{"formula": "amorphous In-Ga-Zn oxide (In:Ga:Zn = 1:2:1)", "case": "O atom (bonded to 1 In, 1 Ga and 1 Zn; 2.89 Å from the defect) at an O vacancy holding one H (charge -1; as H on metal; the missing O was bonded to 2 Ga and 1 Zn; nearest metals Ga at 1.4 Å, Ga at 2.1 Å, Zn at 2.6 Å, Ga at 2.9 Å and Ga at 3.1 Å)", "xc": "r²SCAN", "remark": "not checked against measurements; a learned potential made the glass; it may ionize in a larger cell; metals trap two of the electrons, and in HSE06 such forms are almost never as stable as charge +1; without the cell's charged background, about 0.2 eV higher per unit of positive charge; with the core hole its sign may differ", "initial-state O 1s core-level shift (CLS) from the mean O binding energy in the defect-free film [eV]": -0.34, "initial-state O 1s core-level shift (CLS) from the same atom's binding energy in the pristine structure [eV]": -0.01}
{"formula": "3C-silicon carbide", "case": "Cu dopant on a Si site, 3C polytype, charge -1, spin 1, about C3v symmetry, nucleus: C with 4 Si at 1.87 to 1.90 Å, 4.8 Å from the atom with the most spin, mean of 3 alike", "xc": "DD-PBE0 on HSE06 geometries", "isotropic ¹³C hyperfine coupling constant [MHz]": 2.60, "¹³C anisotropic hyperfine parameter b (A∥ = a + 2b) [MHz]": 1.05, "spin-up minus spin-down electron count in the atom's Voronoi cell [electrons]": 0.017}
{"formula": "chlorinated α-Al2O3(0001), with 5.1 terminal Cl and 5.1 bridging OH per nm²", "case": "Si atom (in C4H13N2Si; bonded to H and 2 N, and to O of the surface) of the adsorbed product of the step O-H* + SiH(NMe2)3 → O-SiH(NMe2)2* + HNMe2, coverage 0.73 per nm²", "xc": "r2SCAN+rVV10", "remark": "the product may have lower forms", "r(Si-H) [Å]": 1.45, "d_min(Si–N) [Å]": 1.68, "longest Si-N bond distance [Å]": 1.85, "Si–O(surf) bond length [Å]": 1.68, "height h above the top non-H atom of the adsorbate-free slab [Å]": -0.5}
{"formula": "hydroxylated m-HfO2(-111) slab carrying 2.3 terminal OH and 2.3 bridging OH groups per square nanometre", "case": "reaction O-TaCl4* + H2O → O-TaCl3(OH)* + HCl (co-reactant's ligand exchange; following O-H* + TaCl5 → O-TaCl4* + HCl; the grafted Ta is bonded to two O of the surface), 1.31 nm² surface cell", "xc": "HSE06-D3(BJ)//r2SCAN+rVV10", "remark": "not checked against measurements; the reference surface relaxed to a lower form; the surface rearranged as it relaxed", "energy of the separated products relative to the separated reactants [eV]": 0.19, "reaction energy from separated reactants to separated products at the most favorable site found [eV]": -0.22}
{"formula": "BN", "sg": "F-43m", "case": "Cu on B's site, charge +1, spin 3/2, about Td symmetry, nucleus: B with 4 N at 1.55 to 1.57 Å, 4.44 Å from the atom with the most spin, mean of 12 alike", "xc": "PBEsol on HSE06 geometries", "isotropic ¹¹B hyperfine coupling constant [MHz]": -0.65, "A_dip(¹¹B) (A∥ = A_iso + 2A_dip) [MHz]": 0.25, "C_Q(¹¹B) [MHz]": -0.12, "spin-up minus spin-down electron count in the atom's Voronoi cell [electrons]": -0.001}
{"formula": "amorphous oxide of Ga and Zn in the atomic ratio 1:2", "case": "O atom (bonded to 4 Zn; 2.80 Å from the defect) at an O vacancy holding one H (charge +1; as H on metal; the missing O was bonded to 1 Ga and 3 Zn; nearest metals Ga at 1.9 Å, Zn at 2.0 Å, Zn at 2.5 Å, Zn at 2.6 Å and Zn at 3.5 Å)", "xc": "r²SCAN", "remark": "such values missed their lab check; a learned potential made the glass", "¹⁷O quadrupolar coupling constant C_Q [MHz]": -1.79, "EFG asymmetry parameter η": 0.35}
{"formula": "amorphous In-Ga-Zn oxide (In:Ga:Zn = 1:4:1)", "case": "In atom (bonded to 5 O; to 6 O without the defect; 3.43 Å from the defect) at interstitial H (charge -1; as H on metal; nearest metals Zn at 1.7 Å, In at 1.8 Å, Ga at 2.8 Å, Ga at 2.9 Å and Ga at 3.4 Å)", "xc": "r²SCAN", "remark": "not checked against measurements; a learned potential made the glass; usually not the lowest form at this charge; without the cell's charged background, about 0.2 eV higher per unit of positive charge; with the core hole its sign may differ", "initial-state In 1s core-level shift (CLS) from the mean In binding energy in the defect-free film [eV]": 0.08, "initial-state In 1s core-level shift (CLS) from the same atom's binding energy in the pristine structure [eV]": 0.24}
{"formula": "zinc-blende AlAs", "sg": "F-43m", "case": "vacancy of As next to interstitial H, charge 0, atom: Al with 1 H at 1.84 Å and 3 As at 2.43 to 2.53 Å, 1.8 Å from the defect", "xc": "r2SCAN ΔSCF", "remark": "such values missed their lab check, which had only other elements; one k-point can split like atoms by about 0.3 eV", "binding-energy shift of the Al 2p photoemission peak from its position in the defect-free material [eV]": 0.53, "Al 2p initial-state CLS vs. defect-free bulk [eV]": 0.57, "screening contribution to the Al 2p binding-energy shift with respect to the pristine crystal [eV]": -0.04}
{"formula": "CH3CH2CHC* dissociation to CH3CHCHC* + H* at the (100) surface of rhodium", "xc": "optB88-vdW//rev-vdW-DF2", "remark": "not checked against measurements", "ΔE_rxn (species adsorbed separately) [eV]": -0.11}
{"formula": "Pt(MeCp)Me3 adsorbed on bare Cu2O(111)", "case": "adsorbed without dissociation, 0.81/nm²", "xc": "r2SCAN+rVV10", "remark": "partly dissociated, with a bond stretched by over 18%", "maximum adsorption-induced C–H bond length change [Å]": 0.043}
{"formula": "amorphous oxide of In and Ga in the atomic ratio 1:5", "case": "O atom (bonded to 3 Ga at 1.85 to 1.86 Å), defect-free, melt-quenched sample 7", "xc": "r2SCAN with semicore states", "remark": "such values missed their lab check; a learned potential made the glass", "¹⁷O quadrupolar coupling constant C_Q [MHz]": 6.88}
{"formula": "amorphous oxide of In and Zn in the atomic ratio 1:2", "case": "O atom (bonded to 1 In and 3 Zn; 2.68 Å from the defect) at an O vacancy holding two H (charge +2; as one H on metal and a hydroxyl; the missing O was bonded to 1 In and 3 Zn; nearest metals Zn at 1.9 Å, Zn at 2.0 Å, In at 2.2 Å, Zn at 2.2 Å and Zn at 2.8 Å)", "xc": "HSE06 on r2SCAN geometries", "remark": "such values missed their lab check; a learned potential made the glass", "¹⁷O quadrupolar coupling constant C_Q [MHz]": -2.48}
{"formula": "S-doped 3C-SiC (F-43m, 7.6×10²⁰ cm⁻³, 1.56% of Si sites substituted)", "case": "non-SOC calculation, ordered array of charge-neutral dopants, undoped r2SCAN cell parameters, dopant point group -43m", "xc": "r²SCAN", "remark": "not checked against measurements; another form is close in energy, and other methods may prefer it", "Fermi energy referenced to the CBM (RBA, dopant-free host, same electron density) [eV]": 0.643, "DOS at the Fermi level in the rigid-band approximation (undoped host, same electron density) [per eV per cm³]": 4e+21}
{"formula": "RuO2", "sg": "P42/mnm", "case": "rutile-type structure, in shear on (110) along [001], other stresses relaxed", "xc": "GGA-PBEsol", "Cauchy shear stress τ under 1.4% shear deformation [GPa]": 1.62, "Cauchy shear stress τ under 3.5% shear deformation [GPa]": 4.05, "Cauchy shear stress τ under 7% shear deformation [GPa]": 8.08, "Cauchy shear stress τ under 10.5% shear deformation [GPa]": 12.1, "Cauchy shear stress τ under 14% shear deformation [GPa]": 16.0, "Cauchy shear stress τ under 17.5% shear deformation [GPa]": 19.8}
{"formula": "near-interface Ga vacancy, Si3N4 on the polar faces of Al0.25Ga0.75N", "case": "0.7 Å deep in Al0.25Ga0.75N, measured from interface 1 (metal-polar (0001) face of Al0.25Ga0.75N against Si3N4), 4 N neighbours", "xc": "HSE06", "remark": "one site in one model; shallow levels aren't counted; includes a wider rearrangement of the stack", "energetically favoured charge state with E_F at the top of the Al0.25Ga0.75N valence band [e]": 4, "equilibrium charge state with E_F at the conduction band edge of Al0.25Ga0.75N [e]": -3}
{"formula": "indium gallium zinc oxide (ZnInGaO4)", "sg": "R3m", "case": "As in an interstitial position, ordered cell, q = +3, no phonon-electron scattering, n_def = 1e20 cm⁻³, isotropic average", "xc": "PBEsol (partly with r2SCAN force constants) + T-matrix and Boltzmann transport", "remark": "the same calculation in r2SCAN missed its lab check on dopants that give free carriers; the defect's scattering is probably a little low; the real, disordered material conducts heat much less well; rough, as an atom is too loosely held to be harmonic", "lattice thermal conductivity at room temperature with defect scattering from force-constant changes only (defect mass neglected) [W m-1 K-1]": 11.3}
{"formula": "amorphous oxide of In and Zn in the atomic ratio 1:1", "case": "O atom (bonded to 3 In and 1 Zn; 3.57 Å from the defect) at interstitial H (charge +1; as a hydroxyl; nearest metals Zn at 2.5 Å, Zn at 2.5 Å, In at 2.7 Å, In at 3.0 Å and In at 3.0 Å)", "xc": "r²SCAN", "remark": "not checked against measurements; a learned potential made the glass; without the cell's charged background, about 0.2 eV higher per unit of positive charge; with the core hole its sign may differ", "initial-state O 1s core-level shift (CLS) from the mean O binding energy in the defect-free film [eV]": 0.45, "initial-state O 1s core-level shift (CLS) from the same atom's binding energy in the pristine structure [eV]": 0.11}
{"formula": "clean Mo(110)", "case": "band of the antisymmetric stretch of H bonded to Mo and Si (mixed with the symmetric stretch of H bonded to Mo and Si; one mode per cell) at the reacting site before the step SiH2* → SiH* + H* (earlier: SiH4 dissociates at its bond to H, then the fragment gives H to the face), 1.1 nm² supercell", "xc": "r2SCAN+rVV10", "remark": "not checked against measurements", "per-cell infrared absorption intensity for light polarized normal to the surface [km/mol]": 1.0}
{"formula": "migration of the O atom deeper into TaSi2 at its Si-terminated (10-12) surface", "case": "O_ads → O_sub for the weakest-bound of 10 adatoms per cell (9.8 atoms nm⁻²), minimum-energy sites, subsurface site taken within the first 2.15 Å, coadsorbates staying on the surface", "xc": "BEEF-vdW + harmonic transition-state theory on rescaled rev-vdW-DF2 geometries and vibrations", "remark": "not checked against measurements; metastable, as a structure with one of the layer's atoms under the surface lies lower; a whole plane shifted sideways, so it may depend on the slab's size", "log10 k (k in s⁻¹) at 200 °C": -10.3, "log10 k (k in s⁻¹) at 300 °C": -6.2, "log10 k (k in s⁻¹) at 400 °C": -3.3}
{"formula": "Mg_6 on clean β-Si3N4(0001)", "case": "lowest-energy structure found, unreacted with the surface", "xc": "GGA-PBEsol", "remark": "the same calculation in r2SCAN+rVV10 missed its lab check; the intact adatom is only metastable; the surface is metastable, as it has a lower form; the flat form isn't level", "cluster binding energy per atom vs. separated adatoms on the surface (positive = bound) [eV]": -0.21}
{"formula": "reactant complex of the gas-phase protolysis YCp3 + HCOOH → Y(HCOO)Cp2 + CpH", "case": "S = 0", "xc": "r2SCAN-D4//ωB97X-D3(BJ)", "remark": "not checked against measurements", "ΔH_298 with respect to the isolated reactants [kJ mol⁻¹]": -63.3}
{"formula": "bare RuAl (110) substrate", "case": "C atom (bonded to H and 2 C, and to Al of the surface) of intact adsorbed phenol, surface concentration Γ = 1.00 nm⁻²", "xc": "r2SCAN on r2SCAN+rVV10 geometries", "atoms-in-molecules (AIM) charge on C in the ground state [e]": -0.19, "C Bader charge (core-hole state, incl. hole charge) [e]": -1.32, "Bader electron gain ΔN of the adsorbate in response to core ionization (overestimates the transferred charge)": 0.72}
{"formula": "atomic Cl adsorbed on Si-terminated NiSi2(111) precovered with 6.1 I per nm²", "case": "1.15 nm² cell", "xc": "optB88-vdW//rev-vdW-DF2", "remark": "the same calculation in rev-vdW-DF2 missed its lab check on clean surfaces", "adsorption energy (negative values indicate binding) [eV]": -3.26, "E_ads − E_ads(clean surface), positive if weaker [eV]": 0.31}
{"formula": "layered hexagonal (held flat) GaN with P on 4.17% of the anion sites", "case": "stress-free, Ga48P2N46 cell", "xc": "GGA-PBEsol", "remark": "not checked against measurements", "cell parameter a [Å]": 3.327, "lattice constant c [Å]": 4.830}